First-principles data

GGA-PBEsol gives TiV2CrC4 (titanium vanadium chromium carbide) (space group R3m, No. 160) (-0.75% (0001) biaxial strain) an electronic density of states near the Fermi level (within about 0.2 eV) of 0.468 states/eV per atom, a strain energy per atom of 1.974 meV per atom and a mean in-plane stress (negative in compression) of -4.917 GPa.
HSE06 hybrid DFT gives LiHfIrGe (lithium hafnium iridium germanide) (space group F-43m, No. 216) a ΔE_f of -0.91 eV atom⁻¹.
PET-OMat-S (machine-learned potential) predicts that Al1 As4 In5 Sb2 (space group Pmm2, No. 25) has a Debye temperature derived from elastic moduli of 229.6 K.
r2SCAN+D4 gives C8H6F4 (space group P-1, No. 2) (remark: doubtful) a harmonic mean of the directional hole effective masses of 5.530 m_e.
GGA-PBEsol gives Ag2GeTe3 (space group Cmc21) (-4.5% biaxial strain in the (100) plane) a strain energy per atom of 24.26 meV per atom and a mean in-plane stress (negative in compression) of -2.216 GPa.
PET-MAD-S 1.6 (machine-learned potential) gives B2 CaCd (space group Pm-3m, No. 221) a ΔE_f of -0.37 eV atom⁻¹.
PET-MAD-S 1.6 (machine-learned potential) gives RbK4CuSb2 (rubidium potassium copper antimonide) (space group R-3m, No. 166) a compression modulus of 19 GPa.
SevenNet-0 (machine-learned potential) gives intermetallic MgZr4Co5 (space group P4/mmm, No. 123) a compression modulus of 133 GPa.